First-principles data

Compound & Space group & experiment & Theory & Theoretical E_gap [eV] \\
\hline
Pt6Cd2B & Fm-3m & - & r2SCAN meta-GGA & 0.00 \\
BaMg2(PO4)2 & R-3 & - & DD-r²SCANH with spin-orbit coupling & 9.72 \\
SrW2O6 & C2/m & - & r²SCANh & 2.41 \\
Mg2HgO3 & P-3m1 & - & HSE06 hybrid DFT & 2.02 \\
Sc2ZrO5 & Cmc21 & - & HSE06 hybrid DFT & 6.18 \\
BaAs2 & Pc & - & an optimally tuned hybrid with spin-orbit coupling & 0.82 \\
NaMn2Mo2O10H3 & C2/m & - & r²SCAN+U & 2.55 \\
4H-ZnSe & - & ZnSe (cubic, F-43m): band gap = 2.6 eV & an optimally tuned hybrid with spin-orbit coupling & 2.91 \\